r2SCAN gives cleavage fracture on (310) planes in C (Fd-3m, #227) (one atomic layer split between the two cleavage faces) (remark: not checked against measurements; this cut was chosen for its relaxed work, and a flat one may break fewer bonds) an unrelaxed work of separation (both surfaces combined) of 17.00 J/m², a maximum traction under rigid separation of 191.4 GPa, a crack opening at the maximum of the traction–separation curve of 0.6 Å and a rigid W<sub>sep</sub> per broken bond of 3.54 eV. PBEsol on rescaled r2SCAN geometries gives cleavage fracture on (0001) planes in ZnGaInO<sub>4</sub> (R3m, #160) (cation-ordered R3m phase, cleaved between planes 1.96 Å apart, O-terminated on one side and Ga+O-terminated on the other) (remark: not checked against measurements; may depend on the slab's thickness) an unrelaxed work of separation (both surfaces combined) of 3.88 J/m². PBEsol on rescaled r2SCAN geometries predicts that cleavage fracture on (010) planes in ZrO<sub>2</sub> (P2<sub>1</sub>/c, #14) (monoclinic baddeleyite phase, a < b < c, β = 99°, cleaved between atomic layers 0.08 Å apart, both surfaces O-terminated) (remark: not checked against measurements) has an unrelaxed work of separation (both surfaces combined) of 5.49 J/m² and a rigid-block cohesive strength estimated at the separation of maximum traction in r2SCAN of 41.1 GPa. PBEsol on rescaled r2SCAN geometries gives cleavage on the (101) plane of SiO2 (P41212) (α-cristobalite structure, cut between atomic planes 0.43 Å apart, with O outermost on both sides) (remark: not checked against measurements) an unrelaxed work of separation (both surfaces combined) of 4.45 J/m² and a rigid-block cohesive strength estimated at the separation of maximum traction in r2SCAN of 35.3 GPa. r2SCAN gives cleavage fracture on (111) planes in TaC (Fm-3m, #225) (cleavage between adjacent C and Ta planes spaced 1.29 Å apart) (remark: not checked against measurements; r2SCAN probably overstates the clean faces' magnetism) an unrelaxed work of separation (both surfaces combined) of 10.14 J/m², a maximum traction under rigid separation of 70.4 GPa, a crack opening at the maximum of the traction–separation curve of 0.67 Å and a rigid W<sub>sep</sub> per broken bond of 1.82 eV.